First-principles data

- BaCu₂SiS₃Se (P1), fixed BaCu₂GeS₃Se cell: r2SCAN meta-GGA (remark: without LO-TO splitting) top optical phonon 496 cm-1
- Na₂KPO₄ (I4̄2m): GGA-PBEsol volume 14 Å³/atom
- Zn2GaAl3O8 (R-3m), +1.2% biaxial strain in the (0001) plane: PET-MAD-S 1.6 (machine-learned potential) energy relative to the unstrained cell 3.439 meV/atom, mean in-plane stress, positive in tension 4.684 GPa
- Ge₄C (R3m): GGA-PBEsol lowest optical phonon at the zone centre (negative if imaginary) 48.44 cm⁻¹
- Ba₃SrCaO₅ (Cm): HSEsol+SOC (remark: doubtful) mean electron mass 0.55 m_e
- Zr₂AgZn₆ (P6/mmm): SG4 lowest optical phonon at the zone centre (negative if imaginary) 87.42 cm⁻¹
- Cd₂Zn₃ (P3̄m1): SOGGA volume 19 Å³/atom
- AlBN2 (P-4m2): DFT-LDA calculated smallest direct gap 3.008 eV